Bi2CaIn3(100) slab (space group C2/c, No. 15), d_slab = 10.6 Å | HISS | work function: 4.23 eV
Cl6Mg2Mn, Mg_Cl^{0} defect (next to 2 Mg and 1 Mn) in a sheet, supercell of 27 atoms | PBEsol | net spin moment of the cell: 14 μB | largest spin moment on one atom: 4.389 μB
MoPt2Si3 (space group Pmc2_1, No. 26), Va_Pt^{0} defect (10-fold site), 24-atom supercell, referenced to the pure elements | LDA (remark: doubtful: it includes the strain energy of another functional's geometry) | formation energy: 2.71 eV
Sb2Se2Te (space group R-3m, No. 166), Ga_Sb defect, 1/26 substitution | r²SCAN+D3(BJ) | lattice constant a: 4.111 Å | lattice constant c: 29.84 Å | mean distance from the doped site to its 6 nearest neighbours: 3.136 Å | change in volume per atom: 0.607 %
tetragonal scheelite BVO | PBEsol | elastic constant C44: 46.51 GPa | Poisson's ratio (Hill average): 0.342 | longitudinal speed of sound in a polycrystal: 5.336 km/s | transverse speed of sound in a polycrystal: 2.613 km/s | elastic Debye temperature: 375.7 K
CMg2OSc6 (space group Fm-3m, No. 225), Va_C^{0} defect, supercell of 40 atoms | PBEsol (remark: doubtful: the average over energy may be far from the value at the Fermi level itself, and can even change the other way) | density of states within about 0.4 eV of the Fermi level: 0.985 states/eV per atom
Cu2InLaO4(11-20) slab (space group P-3m1, No. 164), d_slab = 9.0 Å | r2SCAN | ionization energy: 4.01 eV
IrTi3 (space group Immm, No. 71) | r²SCAN+SOC | density of states within about 0.2 eV of the Fermi level: 0.986 states/eV per atom | mean Fermi velocity: 2.810 10⁵ m/s
Ba3Fe2SnO9 (space group P-3m1) | HSE06 | calculated band gap: 0.00 eV
As2NiRb2 (space group Cmcm, No. 63), Va_Rb^{0} defect (16-fold site), 30-atom supercell, referenced to the pure elements | HSE06 | formation energy: 1.10 eV
Sb3Sn (space group R-3m, No. 166), Pb_Sb defect, 1/24 substitution | r2SCAN (remark: doubtful: two programs disagree under PBEsol) | lattice constant c: 11.46 Å
NbTaTe8Zr2 (space group P-3m1, No. 164), Va_Te^{0} defect (site 3 of 4), 36-atom supercell, referenced to the pure elements | PET-OMAD-S (machine-learned potential) (remark: doubtful: it includes the strain energy of another functional's geometry) | formation energy: 2.30 eV
Mg2PtSn(0001) slab (space group P6_3/mmc, No. 194), d_slab = 12.6 Å | PBEsol | work function: 2.71 eV
Hf3Zr3GaBi2 (space group P-62m) | SCAN | formation energy: -0.52 eV/atom
ordered Hf0.5Ti0.5N(11-20) slab (space group P6_3/mmc, No. 194), d_slab = 6.1 Å | optB88-vdW (remark: doubtful: it includes the strain energy of another functional's geometry) | surface energy: 2.88 J/m2
AsOF (space group Cc), Ge substituting for As, 1 in 12 | rVV10 (remark: doubtful: differences from other cells or methods may come from unequal k-meshes, smearings or other settings) | largest spin moment on one atom: 0.171 μB
rock-salt tin(II) telluride, Ge_Te defect, 1/16 substitution | PBEsol (remark: doubtful) | substitution energy: 1.44 eV
BeSb2Si(110) slab (space group I-42d, No. 122), d_slab = 8.2 Å | r2SCAN | mean distance to the nearest neighbour: 2.465 Å | distance between the film's outermost nuclei: 6.753 Å | shortest distance between two atoms: 2.400 Å
DyAu2Al2 (space group P4/nmm), (100) surface, 4.3 Å film | PBEsol | mean distance to the nearest neighbour: 2.583 Å | distance between the film's outermost nuclei: 2.879 Å | shortest distance between two atoms: 2.457 Å
AuCa6Sb2(10-10) slab (space group P-62m, No. 189), d_slab = 14.2 Å | HISS (remark: doubtful) | work function: 2.72 eV
orthorhombic cobalt diselenide(010) slab, d_slab = 14.3 Å | BEEF-vdW | work function: 5.41 eV
V2HfTa2C5 (space group R3m), neutral Hf vacancy, 40-atom cell | r2SCAN | mean outward shift of the defect site's first shell of neighbours: 0.038 Å | largest shift of a host atom: 0.184 Å
HfSe6VZr (space group R3, No. 146) | rev-vdW-DF2 | volume: 23.2 Å³/atom
HfZrS2Se2 (space group Cm), sheet, 1 layer | rVV10 | hole mass (harmonic mean over directions): 0.217 m_e